Simulation summary

According to transition-state theory on optB88-vdW//r2SCAN+rVV10, the reaction [C2H5O]* + MoOCl4 → Cl* + [C2H5O]MoOCl3 at a full inhibitor layer of ethanol (bound by EtOH + OH* → C2H5O* + H2O; 5.4 per nm²), less one molecule per cell, on amorphous Al₂O₃ with 7.2 OH per 100 Å² of surface (1.11 nm² periodic slab, gas held at 10 Pa) (remark: not checked against measurements; an unconfirmed saddle; in the adsorbed product the ligand only bridges to the surface; one patch of a glass that a learned potential made; the slab has a lower form; with estimated vibrations) has a lg(r_net / s⁻¹) per site, competing pathways excluded, T = 250 °C of 0.2, a lg(r_net / s⁻¹) per site, competing pathways excluded, T = 400 °C of 1.3 and a lg(r_net / s⁻¹) per site, competing pathways excluded, T = 550 °C of 1.8. At the transition-state theory on HSE06-D3(BJ)//r2SCAN+rVV10 level, the reaction O-H* + Ru(EtCp)2 → O-Ru(EtCp)* + EtCpH (Ru(EtCp)2 = bis(ethylcyclopentadienyl)ruthenium) at a full inhibitor layer of (3-aminopropyl)triethoxysilane (bound by APTES + H* → SiC7H18NO2* + C2H6O; 1.4 per nm²) on amorphous SiO₂ with 4.1 OH per 100 Å² of surface (1.45 nm² periodic slab, gas held at 10 Pa) (remark: not checked against measurements; an unconfirmed saddle; one patch of a glass that a learned potential made; the separated products may be too high; the slab has a lower form; with estimated vibrations) shows a lg(r_net / s⁻¹) per site, competing pathways excluded, T = 150 °C of -28.2, a lg(r_net / s⁻¹) per site, competing pathways excluded, T = 250 °C of -23.4 and a lg(r_net / s⁻¹) per site, competing pathways excluded, T = 350 °C of -20.2. At the transition-state theory on r2SCAN+rVV10 level, the reaction [C8H17O3P]H* + RuO4 → [C8H17O3P]ORuO2(OH)* at a full inhibitor layer of octylphosphonic acid (bound by OctPO3H2 + NH2* → PC8H18O3* + NH3; 4.3 per nm²), less one molecule per cell, on a-Si₃N₄ with 4.3 NH₂/nm² and 4.3 NH/nm² (1.16 nm² periodic slab, gas held at 10 Pa) (remark: not checked against measurements; an unconfirmed saddle; its edge-sharing tetrahedra may be unusually reactive; one patch of a glass that a learned potential made; the reference layer relaxed to a lower form; the slab has a lower form; with estimated vibrations) shows a lg(r_net / s⁻¹) per site, competing pathways excluded, T = 150 °C of -6.5, a lg(r_net / s⁻¹) per site, competing pathways excluded, T = 250 °C of -5.2 and a lg(r_net / s⁻¹) per site, competing pathways excluded, T = 350 °C of -4.3. At the transition-state theory on optB88-vdW//r2SCAN+rVV10 level, the reaction Mo(NtBu)2(NMe2)2 → Mo(NtBu)2(NMe2)* + NMe2* (Mo(NtBu)2(NMe2)2 = bis(tert-butylimido)bis(dimethylamido)molybdenum) at a full inhibitor layer of butanal (bound by butanal → C4H7O* + ½ H2; 5.6 per nm²), less one molecule per cell, on TiN(100) (clean surface) (1.78 nm² periodic slab, gas held at 10 Pa) (remark: not checked against measurements; a product has no bond to the surface, and might desorb; an unconfirmed saddle; the product can fall back, so it assumes a further step that takes 1 s; with estimated vibrations) shows a lg(r_net / s⁻¹) per site, competing pathways excluded, T = 150 °C of -22.3, a lg(r_net / s⁻¹) per site, competing pathways excluded, T = 250 °C of -20.1 and a lg(r_net / s⁻¹) per site, competing pathways excluded, T = 350 °C of -19.8. At the transition-state theory on optB88-vdW//r2SCAN+rVV10 level, the reaction MoF6 → MoF5* + F* at a full inhibitor layer of bis(dimethylamino)dimethylsilane (bound by SiMe2(NMe2)2 → SiC4H12N* + C2H6N*; 1.3 per nm²), less one molecule per cell, on clean (110) surface of tungsten (1.48 nm² periodic slab, gas held at 10 Pa) (remark: not checked against measurements; from a constrained structure, not a true saddle; with estimated vibrations) shows a lg(r_net / s⁻¹) per site, competing pathways excluded, T = 250 °C of 4.2, a lg(r_net / s⁻¹) per site, competing pathways excluded, T = 400 °C of 4.1 and a lg(r_net / s⁻¹) per site, competing pathways excluded, T = 550 °C of 4.1. At the transition-state theory on optB88-vdW//r2SCAN+rVV10 level, the reaction [C5H14NSi]* + GaCl3 → Cl* + [C5H14NSi]GaCl2* at a full inhibitor layer of (dimethylamino)trimethylsilane (bound by SiMe3(NMe2) → SiC5H14N* + ½ H2; 2.0 per nm²) on bare Mo(110) (1.54 nm² cell, gas at 10 Pa) (remark: not checked against measurements; an upper limit; other bonds change too; with estimated vibrations) shows a lg(r_net / s⁻¹) per site, competing pathways excluded, T = 150 °C of 4.3, a lg(r_net / s⁻¹) per site, competing pathways excluded, T = 250 °C of 4.2 and a lg(r_net / s⁻¹) per site, competing pathways excluded, T = 350 °C of 4.2. According to transition-state theory on r2SCAN+rVV10, the reaction [C4H9S]* + Ti(NMe2)4 → NMe2* + [C4H9S]Ti(NMe2)3 (Ti(NMe2)4 = tetrakis(dimethylamido)titanium) at a full inhibitor layer of butanethiol (bound by BuSH + OH* → C4H9S* + H2O; 2.7 per nm²), less one molecule per cell, on amorphous TiO₂ with 4.1 OH per 100 Å² of surface (1.46 nm² periodic slab, gas held at 10 Pa) (remark: not checked against measurements; no saddle was found; one patch of a glass that a learned potential made; the adsorbed product is only the whole precursor, with a bridging ligand; the products lie above the transition state; with estimated vibrations) has a lg(r_net / s⁻¹) per site, competing pathways excluded, T = 150 °C of 0.9, a lg(r_net / s⁻¹) per site, competing pathways excluded, T = 250 °C of 3.0 and a lg(r_net / s⁻¹) per site, competing pathways excluded, T = 350 °C of 3.1. According to transition-state theory on r2SCAN+rVV10, the reaction Hf(NMe2)4 → C8H23HfN4* + H* (by C-H scission; Hf(NMe2)4 = tetrakis(dimethylamido)hafnium) at a full inhibitor layer of butanethiol (bound by BuSH → C4H9S* + ½ H2; 5.7 per nm²) on clean (0001) surface of ruthenium (1.57 nm² periodic slab, gas held at 10 Pa) (remark: not checked against measurements; a surface atom is drawn up, over an unknown barrier; from a constrained structure, not a true saddle; the final products' energy is unknown; with estimated vibrations) has a lg(r_net / s⁻¹) per site, competing pathways excluded, T = 150 °C of -58.3, a lg(r_net / s⁻¹) per site, competing pathways excluded, T = 250 °C of -48.5 and a lg(r_net / s⁻¹) per site, competing pathways excluded, T = 350 °C of -41.7.